Computed values

1. clean TiN(100) surface, F atom (bonded to Ti of the surface; one of 3 alike) of reacted ClF3 (split into Cl (on Ti) and 3 × F (on Ti)), coverage 0.86 per nm²: r²SCAN+rVV10 (remark: other products may be lower) adsorbate–surface F–Ti bond length 1.79 Å, vertical distance above the highest heavy atom of the adsorbate-free surface 2.0 Å
2. tetragonal PbTiO3 in P4mm, Sn on Pb's site: HSE06 nearest-neighbour distance d$_{NN}$ of Sn (neighbour: O), charge +2 2.15 Å, displacement of Sn from the lattice site in charge state +2 0.26 Å
3. CH$_{3}$N(CH$_{2}$)CH$_{3}$* → N(CH$_{3}$)$_{2}$* + CH$_{2}$* on Al-terminated θ-CuAl$_{2}$(001): rev-vdW-DF2 (remark: not checked against measurements) ΔE of reaction with adsorbates at infinite separation -0.84 eV
4. a shorted capacitor of tetragonal (P4mm) PbTiO3 (001) between Pt(001) electrodes, 17 cation planes thick, ending in PbO, fcc Pt strained to fit the film, abrupt single-domain model, with Sr in place of all the outermost cations at its top interface, polarized away from the top interface: TASK on r²SCAN+rVV10 geometries (remark: not checked against measurements) change in electron barrier height at the top interface relative to the stoichiometric interface 0.34 eV
5. α-Al$_{2}$O$_{3}$ in R$\bar{3}$c, Al-site Si, in its lowest form at each charge: HSE06 (remark: not checked against measurements) ε(+1/-1) − E$_{VBM}$ at ΔV/V = -1.5% (hydrostatic) 7.215 eV, ε(+1/-1) − E$_{VBM}$ at ΔV/V = +1.5% (hydrostatic) 6.931 eV, thermodynamic transition level ε(+1/-1) relative to the valence band maximum under -2% biaxial strain in the (001) plane 7.364 eV, thermodynamic transition level ε(+1/-1) relative to the valence band maximum under +2% biaxial strain in the (001) plane 6.547 eV, thermodynamic transition level ε(+1/-1) relative to the valence band maximum, uniaxial stress along [100] giving -1% strain 7.124 eV, thermodynamic transition level ε(+1/-1) relative to the valence band maximum, uniaxial stress along [100] giving +1% strain 6.981 eV
6. gas-phase reaction Cr(PF3)3 → Cr(PF3)2 + PF3: CCSD(T)//PBE0-D3(BJ) (remark: a ground state's spin is unsure; a large T1 diagnostic) BDE_298 108.5 kJ mol⁻¹
7. amorphous In-Zn oxide (In:Zn = 5:1), O atom (bonded to 3 In; 3.50 Å from the defect) at an O vacancy holding two H (charge +2; as one H on metal and a hydroxyl; the missing O was bonded to 3 In; nearest metals In at 2.1 Å, In at 2.1 Å, In at 2.3 Å, In at 3.4 Å and In at 3.6 Å): HSE06 on r²SCAN geometries (remark: such values missed their lab check; a learned potential made the glass; includes a lasting rearrangement of the glass) nuclear quadrupole coupling constant C_Q of ¹⁷O 4.89 MHz
8. hydroxylated monoclinic HfO2(-111), with 2.3 terminal OH and 2.3 bridging OH per nm², C atom (bonded to 2 H, O and C) of intact adsorbed EtOH, coverage 0.76 per nm²: r²SCAN+rVV10 C–H bond length 1.09 Å, C–O bond length 1.44 Å, carbon–carbon bond length 1.51 Å, vertical distance above the highest heavy atom of the adsorbate-free surface 1.3 Å